diffusion of the interstitial O along the (114)[1-10] symmetric tilt grain boundary in C11b MoSi2 was studied in DFT-r2SCAN (remark: not checked against measurements), where its segregation energy from the same defect in bulk MoSi2 (negative if bound) equals -2.77 eV.